Calculated properties

[r2SCAN] AgCaF6Sc (P4_2nm, No. 102): position of the strongest Raman peak = 515 cm⁻¹, percentage of the total Raman spectral area in the strongest line = 26, scattering efficiency of the strongest Raman-active phonon = 13 ×10⁻⁹ per cm per sr, Raman scattering efficiency integrated over the whole spectrum = 52 ×10⁻⁹ per cm per sr, average ion-clamped dielectric constant = 2.31
[r2SCAN] alpha-quartz BeF2 (P3121): position of the strongest Raman peak = 180 cm⁻¹, percentage of the total Raman spectral area in the strongest line = 38, scattering efficiency of the strongest Raman-active phonon = 4.4 ×10⁻⁹ per cm per sr, Raman scattering efficiency integrated over the whole spectrum = 12 ×10⁻⁹ per cm per sr, average ion-clamped dielectric constant = 1.80
[r2SCAN] GaIrS (Pmn2_1, No. 31): position of the strongest Raman peak = 380 cm⁻¹, percentage of the total Raman spectral area in the strongest line = 28, scattering efficiency of the strongest Raman-active phonon = 20000 ×10⁻⁹ per cm per sr, Raman scattering efficiency integrated over the whole spectrum = 70000 ×10⁻⁹ per cm per sr, average ion-clamped dielectric constant = 17.12
[r2SCAN+rVV10 and r2SCAN] Ag2SeSiTe2 (Cmc2_1, No. 36): position of the strongest Raman peak = 171 cm⁻¹, percentage of the total Raman spectral area in the strongest line = 29, scattering efficiency of the strongest Raman-active phonon = 11000 ×10⁻⁹ per cm per sr, Raman scattering efficiency integrated over the whole spectrum = 36000 ×10⁻⁹ per cm per sr, average ion-clamped dielectric constant = 9.71
[r2SCAN] NH4BePO4 (Pna21): position of the strongest Raman peak = 3127 cm⁻¹, percentage of the total Raman spectral area in the strongest line = 11, scattering efficiency of the strongest Raman-active phonon = 28 ×10⁻⁹ per cm per sr, Raman scattering efficiency integrated over the whole spectrum = 260 ×10⁻⁹ per cm per sr, average ion-clamped dielectric constant = 2.47
[r2SCAN+rVV10 and r2SCAN] Se2W (P6_3mc, No. 186): position of the strongest Raman peak = 255 cm⁻¹, percentage of the total Raman spectral area in the strongest line = 74, scattering efficiency of the strongest Raman-active phonon = 2600 ×10⁻⁹ per cm per sr, Raman scattering efficiency integrated over the whole spectrum = 3500 ×10⁻⁹ per cm per sr, average ion-clamped dielectric constant = 11.61
[r2SCAN] K2NiF4-type Ba2O4Zr: position of the strongest Raman peak = 533 cm⁻¹, percentage of the total Raman spectral area in the strongest line = 42, scattering efficiency of the strongest Raman-active phonon = 55 ×10⁻⁹ per cm per sr, Raman scattering efficiency integrated over the whole spectrum = 130 ×10⁻⁹ per cm per sr, average ion-clamped dielectric constant = 4.15
[r2SCAN] Bi14Mo5O36 (C2, No. 5): position of the strongest Raman peak = 872 cm⁻¹, percentage of the total Raman spectral area in the strongest line = 23, scattering efficiency of the strongest Raman-active phonon = 800 ×10⁻⁹ per cm per sr, Raman scattering efficiency integrated over the whole spectrum = 3500 ×10⁻⁹ per cm per sr, average ion-clamped dielectric constant = 5.34
[r2SCAN+rVV10 and r2SCAN] CdMgTe4Zn2 (I-42m, No. 121): position of the strongest Raman peak = 61 cm⁻¹, percentage of the total Raman spectral area in the strongest line = 49, scattering efficiency of the strongest Raman-active phonon = 200 ×10⁻⁹ per cm per sr, Raman scattering efficiency integrated over the whole spectrum = 420 ×10⁻⁹ per cm per sr, average ion-clamped dielectric constant = 6.91
[r2SCAN+rVV10 and r2SCAN] ClF5GeO2 (C222_1, No. 20): position of the strongest Raman peak = 1131 cm⁻¹, percentage of the total Raman spectral area in the strongest line = 20, scattering efficiency of the strongest Raman-active phonon = 220 ×10⁻⁹ per cm per sr, Raman scattering efficiency integrated over the whole spectrum = 1100 ×10⁻⁹ per cm per sr, average ion-clamped dielectric constant = 2.47
[r2SCAN] NiAs-type PtSn: position of the strongest Raman peak = 140 cm⁻¹
[r2SCAN] KO6SV (P2_12_12_1, No. 19): position of the strongest Raman peak = 158 cm⁻¹, percentage of the total Raman spectral area in the strongest line = 25, scattering efficiency of the strongest Raman-active phonon = 860 ×10⁻⁹ per cm per sr, Raman scattering efficiency integrated over the whole spectrum = 3500 ×10⁻⁹ per cm per sr, average ion-clamped dielectric constant = 3.16
[r2SCAN] NbO5P (P4/n, No. 85): position of the strongest Raman peak = 766 cm⁻¹, percentage of the total Raman spectral area in the strongest line = 56, scattering efficiency of the strongest Raman-active phonon = 970 ×10⁻⁹ per cm per sr, Raman scattering efficiency integrated over the whole spectrum = 1700 ×10⁻⁹ per cm per sr, average ion-clamped dielectric constant = 3.81
[r2SCAN+rVV10 and r2SCAN] B2F2O3Sn (P31m, No. 157): position of the strongest Raman peak = 127 cm⁻¹, percentage of the total Raman spectral area in the strongest line = 27, scattering efficiency of the strongest Raman-active phonon = 32 ×10⁻⁹ per cm per sr, Raman scattering efficiency integrated over the whole spectrum = 120 ×10⁻⁹ per cm per sr, average ion-clamped dielectric constant = 3.32
[r2SCAN+rVV10 and r2SCAN] GaInSSe3Zn (P1, No. 1): position of the strongest Raman peak = 159 cm⁻¹, percentage of the total Raman spectral area in the strongest line = 33, scattering efficiency of the strongest Raman-active phonon = 1600 ×10⁻⁹ per cm per sr, Raman scattering efficiency integrated over the whole spectrum = 5000 ×10⁻⁹ per cm per sr, average ion-clamped dielectric constant = 6.41
[r2SCAN] O5TaTe (P1, No. 1): position of the strongest Raman peak = 799 cm⁻¹, percentage of the total Raman spectral area in the strongest line = 16, scattering efficiency of the strongest Raman-active phonon = 450 ×10⁻⁹ per cm per sr, Raman scattering efficiency integrated over the whole spectrum = 2900 ×10⁻⁹ per cm per sr, average ion-clamped dielectric constant = 5.14
[r2SCAN+rVV10 and r2SCAN] GaPSe2S2 (P222): position of the strongest Raman peak = 239 cm⁻¹, percentage of the total Raman spectral area in the strongest line = 27, scattering efficiency of the strongest Raman-active phonon = 1100 ×10⁻⁹ per cm per sr, Raman scattering efficiency integrated over the whole spectrum = 4200 ×10⁻⁹ per cm per sr, average ion-clamped dielectric constant = 4.76
[r2SCAN+rVV10 and r2SCAN] AsInS3 (Cmc2_1, No. 36): position of the strongest Raman peak = 147 cm⁻¹, percentage of the total Raman spectral area in the strongest line = 17, scattering efficiency of the strongest Raman-active phonon = 5200 ×10⁻⁹ per cm per sr, Raman scattering efficiency integrated over the whole spectrum = 30000 ×10⁻⁹ per cm per sr, average ion-clamped dielectric constant = 9.15
[r2SCAN] BaO3Ti (C222_1, No. 20): position of the strongest Raman peak = 192 cm⁻¹, percentage of the total Raman spectral area in the strongest line = 18, scattering efficiency of the strongest Raman-active phonon = 990 ×10⁻⁹ per cm per sr, Raman scattering efficiency integrated over the whole spectrum = 5400 ×10⁻⁹ per cm per sr, average ion-clamped dielectric constant = 5.17; vs measured: BaO3Ti (P4mm): electronic permittivity 5.8 (from n squared)
[r2SCAN] wurtz-stannite Ag2CdGeS4: position of the strongest Raman peak = 355 cm⁻¹, percentage of the total Raman spectral area in the strongest line = 41, scattering efficiency of the strongest Raman-active phonon = 3300 ×10⁻⁹ per cm per sr, Raman scattering efficiency integrated over the whole spectrum = 7800 ×10⁻⁹ per cm per sr, average ion-clamped dielectric constant = 6.28
[r2SCAN] Ag2BGaO4 (I-4, No. 82): position of the strongest Raman peak = 882 cm⁻¹, percentage of the total Raman spectral area in the strongest line = 28, scattering efficiency of the strongest Raman-active phonon = 120 ×10⁻⁹ per cm per sr, Raman scattering efficiency integrated over the whole spectrum = 440 ×10⁻⁹ per cm per sr, average ion-clamped dielectric constant = 4.51
[r2SCAN+rVV10 and r2SCAN] F2OSn (Pca2_1, No. 29): position of the strongest Raman peak = 198 cm⁻¹, percentage of the total Raman spectral area in the strongest line = 36, scattering efficiency of the strongest Raman-active phonon = 120 ×10⁻⁹ per cm per sr, Raman scattering efficiency integrated over the whole spectrum = 330 ×10⁻⁹ per cm per sr, average ion-clamped dielectric constant = 2.95
[r2SCAN+rVV10 and r2SCAN] F5O2Sb3 (P2/c, No. 13): position of the strongest Raman peak = 521 cm⁻¹, percentage of the total Raman spectral area in the strongest line = 11, scattering efficiency of the strongest Raman-active phonon = 79 ×10⁻⁹ per cm per sr, Raman scattering efficiency integrated over the whole spectrum = 690 ×10⁻⁹ per cm per sr, average ion-clamped dielectric constant = 3.22
[r2SCAN+rVV10 and r2SCAN] Cl6OSr4 (P6_3mc, No. 186): position of the strongest Raman peak = 393 cm⁻¹, percentage of the total Raman spectral area in the strongest line = 14, scattering efficiency of the strongest Raman-active phonon = 10 ×10⁻⁹ per cm per sr, Raman scattering efficiency integrated over the whole spectrum = 70 ×10⁻⁹ per cm per sr, average ion-clamped dielectric constant = 2.95
[r2SCAN] Ag3BO3 (R-3c): position of the strongest Raman peak = 106 cm⁻¹, percentage of the total Raman spectral area in the strongest line = 22, scattering efficiency of the strongest Raman-active phonon = 84 ×10⁻⁹ per cm per sr, Raman scattering efficiency integrated over the whole spectrum = 390 ×10⁻⁹ per cm per sr, average ion-clamped dielectric constant = 5.00
[r2SCAN] corundum-type In2O3 (R-3c, No. 167): position of the strongest Raman peak = 163 cm⁻¹, percentage of the total Raman spectral area in the strongest line = 45, scattering efficiency of the strongest Raman-active phonon = 70 ×10⁻⁹ per cm per sr, Raman scattering efficiency integrated over the whole spectrum = 160 ×10⁻⁹ per cm per sr, average ion-clamped dielectric constant = 4.47; vs measured: In2O3 (Ia-3): electronic permittivity 4.5
[r2SCAN] RbGe3NbO9 (P-6c2): position of the strongest Raman peak = 453 cm⁻¹, percentage of the total Raman spectral area in the strongest line = 28, scattering efficiency of the strongest Raman-active phonon = 110 ×10⁻⁹ per cm per sr, Raman scattering efficiency integrated over the whole spectrum = 400 ×10⁻⁹ per cm per sr, average ion-clamped dielectric constant = 3.14
[r2SCAN+rVV10 and r2SCAN] In2STe2 (Imm2, No. 44): position of the strongest Raman peak = 125 cm⁻¹, percentage of the total Raman spectral area in the strongest line = 43, scattering efficiency of the strongest Raman-active phonon = 12000 ×10⁻⁹ per cm per sr, Raman scattering efficiency integrated over the whole spectrum = 28000 ×10⁻⁹ per cm per sr, average ion-clamped dielectric constant = 7.79
[r2SCAN+rVV10 and r2SCAN] Ga7Te10 (R32): position of the strongest Raman peak = 140 cm⁻¹, percentage of the total Raman spectral area in the strongest line = 23, scattering efficiency of the strongest Raman-active phonon = 7700 ×10⁻⁹ per cm per sr, Raman scattering efficiency integrated over the whole spectrum = 34000 ×10⁻⁹ per cm per sr, average ion-clamped dielectric constant = 9.02
[r2SCAN+rVV10 and r2SCAN] P2S6Zr (Fdd2, No. 43): position of the strongest Raman peak = 389 cm⁻¹, percentage of the total Raman spectral area in the strongest line = 30, scattering efficiency of the strongest Raman-active phonon = 950 ×10⁻⁹ per cm per sr, Raman scattering efficiency integrated over the whole spectrum = 3200 ×10⁻⁹ per cm per sr, average ion-clamped dielectric constant = 4.95
[r2SCAN] Ag2AlBSe4 (I-4, No. 82): position of the strongest Raman peak = 183 cm⁻¹, percentage of the total Raman spectral area in the strongest line = 34, scattering efficiency of the strongest Raman-active phonon = 900 ×10⁻⁹ per cm per sr, Raman scattering efficiency integrated over the whole spectrum = 2700 ×10⁻⁹ per cm per sr, average ion-clamped dielectric constant = 7.03
[r2SCAN] Na3Ca3AlP4 (P63mc): position of the strongest Raman peak = 159 cm⁻¹, percentage of the total Raman spectral area in the strongest line = 51, scattering efficiency of the strongest Raman-active phonon = 960 ×10⁻⁹ per cm per sr, Raman scattering efficiency integrated over the whole spectrum = 1900 ×10⁻⁹ per cm per sr, average ion-clamped dielectric constant = 6.35